Computed values

At the DFT-r2SCAN level, LaIrO₄ (100) (#14) shows a non-dissociative H₂ adsorption energy with the r2SCAN functional of -0.09 eV. According to DFT-r2SCAN, the (100) surface of NdY3Mo8O30 (P1) has a non-dissociative H₂ adsorption energy with the r2SCAN functional of -0.15 eV. At the DFT-r2SCAN level, In₆ReO₁₂ (0001) (#148) shows a non-dissociative H₂ adsorption energy with the r2SCAN functional of -0.06 eV. At the DFT-r2SCAN level, LaPd₂O₄ (211) (#88) shows a non-dissociative H₂ adsorption energy with the r2SCAN functional of -0.72 eV. According to DFT-r2SCAN, SrCu₂GeS₄ (101̄1) (#154) has a non-dissociative H₂ adsorption energy with the r2SCAN functional of -0.12 eV. According to DFT-r2SCAN, the (001) surface of Pr2Mo4O15 (P-1) has a non-dissociative H₂ adsorption energy with the r2SCAN functional of -0.15 eV. At the DFT-r2SCAN level, LiNi₄O₅ (001) (#87) shows a non-dissociative H₂ adsorption energy with the r2SCAN functional of -0.14 eV. According to DFT-r2SCAN, the (10-14) surface of NaVO2 (R-3m) has a non-dissociative H₂ adsorption energy with the r2SCAN functional of -0.08 eV. At the DFT-r2SCAN level, CsCr₅S₈ (001) (#12) shows a non-dissociative H₂ adsorption energy with the r2SCAN functional of -0.09 eV. At the DFT-r2SCAN level, InAlO₃ (101̄0) (#194) shows a non-dissociative H₂ adsorption energy with the r2SCAN functional of -0.13 eV. At the DFT-r2SCAN level, HfZrC₂ (110) (#123) shows a non-dissociative H₂ adsorption energy with the r2SCAN functional of -0.13 eV. According to DFT-r2SCAN, La₂CuO₄ (010) (#64) has a non-dissociative H₂ adsorption energy with the r2SCAN functional of -0.17 eV. According to DFT-r2SCAN, cubic TiS₂ (100) has a non-dissociative H₂ adsorption energy with the r2SCAN functional of -0.11 eV. According to DFT-r2SCAN, the (112) surface of MnFePd6 (P4/mmm) has a non-dissociative H₂ adsorption energy with the r2SCAN functional of -0.30 eV. At the DFT-r2SCAN level, Hf₃GeN (130) (#63) shows a non-dissociative H₂ adsorption energy with the r2SCAN functional of -0.35 eV. According to DFT-r2SCAN, NiAuIn (011) (#74) has a non-dissociative H₂ adsorption energy with the r2SCAN functional of -0.23 eV. According to DFT-r2SCAN, kesterite Cu₂BeSnS₄ (100) has a non-dissociative H₂ adsorption energy with the r2SCAN functional of -0.07 eV. At the DFT-r2SCAN level, Sr₃Mg₂In₉ (123) (#71) shows a non-dissociative H₂ adsorption energy with the r2SCAN functional of -0.11 eV. According to DFT-r2SCAN, YMgAl (101̄0) (#189) has a non-dissociative H₂ adsorption energy with the r2SCAN functional of -0.32 eV. At the DFT-r2SCAN level, CsAsSe₃ (001) (#4) shows a non-dissociative H₂ adsorption energy with the r2SCAN functional of -0.06 eV. According to DFT-r2SCAN, InTi₃N₂ (101̄0) (#194) has a non-dissociative H₂ adsorption energy with the r2SCAN functional of -0.24 eV. According to DFT-r2SCAN, YZr₂N₃ (010) (#71) has a non-dissociative H₂ adsorption energy with the r2SCAN functional of -0.10 eV. According to DFT-r2SCAN, Zr₄AlN₂ (130) (#63) has a non-dissociative H₂ adsorption energy with the r2SCAN functional of -0.45 eV. According to DFT-r2SCAN, ErBiO₃ (111) (#73) has a non-dissociative H₂ adsorption energy with the r2SCAN functional of -0.13 eV.